HSE06 with spin–orbit coupling predicts that mobile holes (h⁺) in hexagonal WNiP2 (P63/mmc) has a Seebeck coefficient at 300 K (doping 1e+18 per cm³) of -2 μV/K, a Seebeck coefficient at 300 K (doping 1e+19 per cm³) of -3 μV/K, a Seebeck coefficient at 300 K (doping 1e+20 per cm³) of -3 μV/K and a Seebeck coefficient at 300 K (doping 1e+21 per cm³) of -4 μV/K.
HSE06 with spin–orbit coupling gives n-type carriers in monoclinic C4H2KN3O (P21/c) (remark: The electrons are so heavy that they may hop rather than move in bands, which the calculation assumes) a Seebeck coefficient at 300 K (doping 1e+18 per cm³) of -725 μV/K, a Seebeck coefficient at 300 K (doping 1e+19 per cm³) of -526 μV/K, a Seebeck coefficient at 300 K (doping 1e+20 per cm³) of -329 μV/K and a Seebeck coefficient at 300 K (doping 1e+21 per cm³) of -138 μV/K.